DFT results

## hexagonal Zn6Sr2Ge3 [No. 189]
DFT-r2SCAN results
imaginary dielectric function ε2 (interband only) at 3 eV: 23
imaginary dielectric function ε2 (interband only) at 5 eV: 6.6

## orthorhombic Cu3LaGe [No. 63]
DFT-r2SCAN results
imaginary dielectric function ε2 (interband only) at 0.5 eV: 73
imaginary dielectric function ε2 (interband only) at 0.75 eV: 48
imaginary dielectric function ε2 (interband only) at 1 eV: 36
imaginary dielectric function ε2 (interband only) at 1.25 eV: 31
imaginary dielectric function ε2 (interband only) at 1.5 eV: 23
imaginary dielectric function ε2 (interband only) at 2 eV: 12

## PdN2Se [Cmcm]
r²SCAN+rVV10 results
λ at the reflectance dip: 520 nm
reflectivity at the dip: 18 %

## orthorhombic Al3Fe2La5 [No. 63]
DFT-r2SCAN results
average net Bader charge per La atom: 0.91 e
average net Bader charge per Fe atom: -1.41 e
average net Bader charge per Al atom: -0.57 e

## orthorhombic AlIn2Pt2PdTi3 [No. 38]
DFT-r2SCAN results
average net Bader charge per Ti atom: 1.40 e
average net Bader charge per Pd atom: -1.74 e
average net Bader charge per Pt atom: -2.06 e
average net Bader charge per In atom: 0.03 e
average net Bader charge per Al atom: 1.61 e

## hexagonal Hf4SiC2As [No. 187]
DFT-r2SCAN results
reflectivity for light of wavelength 450 nm: 48 %
reflectivity for light of wavelength 550 nm: 48 %
reflectivity for light of wavelength 633 nm: 53 %
reflectivity for light of wavelength 650 nm: 54 %

## monoclinic TaCrMg2O6 [No. 11]
r²SCAN+U results
shear modulus: 107 GPa
Young's modulus: 271 GPa
Poisson's ratio σ: 0.26
mass per unit volume: 6.15 g/cm^3
hydrostatic bulk modulus: 190 GPa
elastic anisotropy index Aᵁ: 0.15

## orthorhombic Al5Ir6Nb [No. 71]
DFT-r2SCAN results
theoretical band gap: 0.00 eV

## monoclinic C13H10ClI2N [No. 15]
r²SCAN+rVV10 results
electron density-of-states effective mass: 3.6 m_0
conduction-band effective DOS at 300 K: 1.7e+20 cm^-3
energy difference between the first and second conduction bands: 0.11 eV
hole mass: 2.9 m_0
density of states effective mass of holes: 8.4 m_0
effective DOS Nv (T = 300 K): 6.1e+20 cm^-3

## orthorhombic Al14GaAg [No. 38]
DFT-r2SCAN results
imaginary dielectric function ε2 (interband only) at 0.5 eV: 286
imaginary dielectric function ε2 (interband only) at 0.75 eV: 181
imaginary dielectric function ε2 (interband only) at 1 eV: 98
imaginary dielectric function ε2 (interband only) at 1.25 eV: 70
imaginary dielectric function ε2 (interband only) at 1.5 eV: 52
imaginary dielectric function ε2 (interband only) at 2 eV: 24

## tetragonal Bi2AcO4Br [No. 123]
r²SCAN shifted to the HSE06 gap with spin–orbit coupling results
theoretical blueshift of the absorption onset from the bandgap: 1.00 eV
optical absorption edge at 10 μm⁻¹ (direct transitions only): 3.24 eV
α_direct at λ = 589 nm: 0.00 per μm
photovoltaic efficiency limit of a 0.5 μm film from direct optical transitions: 4.8 %

## NdMn6Ge6 [P6/mmm]
DFT-r2SCAN results
N(EF): 0.35 per eV per atom

## hexagonal UHSe [No. 187]
DFT-r2SCAN results
centre of gravity of the occupied Se 4p states with respect to the Fermi energy: -4.04 eV

## tetragonal Mn2CrV3 [No. 123]
DFT-r2SCAN results
Fermi-level DOS projected onto V 3d orbitals (per eV per V atom): 0.37
Fermi-level DOS projected onto Cr 3d orbitals (per eV per Cr atom): 0.21
Fermi-level DOS projected onto Mn 3d orbitals (per eV per Mn atom): 0.25

## tetragonal Zn2Ni4Sc [No. 139]
DFT-r2SCAN results
remark: metallic, and in good metals electrons carry most of the heat
Pugh's ductility index (B/G): 3.57
vl: 5.25 km s⁻¹
sound velocity vT (shear mode): 2.37 km s⁻¹
average sound velocity: 2.67 km s⁻¹
ΘD: 341 K
minimum lattice contribution to the thermal conductivity: 1.0 W/(m·K)

## tetragonal PtRuLaGe2 [No. 129]
DFT-r2SCAN results
CIE L*: 76
CIELAB red-green coordinate a*: 1
colour coordinate b*: 4
C* value in CIELAB color space: 4